ordered Sr0.5Ca0.5ZnCl4 (#82); GGA-PBEsol; me*: 0.40 m_0
ordered Zn0.5Hg0.5SnP1.5Sb0.5 (#1); r²SCAN (remark: doubtful: the gap is so narrow that the bands may be inverted); me*: 0.03 m_0
Cs2AuH5 (I4mm); r²SCAN; me*: 0.78 m_0
K2Ag2TiS4 (#21); HSE12s+SOC; me*: 0.83 m_0
Rb2Sc2F4Br3Cl (#107); r²SCAN (remark: doubtful); me*: 1.75 m_0
CdCN2 (#119); DFT-LDA; me*: 0.73 m_0
In2Al5Sb7 (#119); rMS-RPBEl (remark: doubtful); me*: 0.17 m_0
Ca2CN2I2 (#12); r²SCAN; me*: 0.82 m_0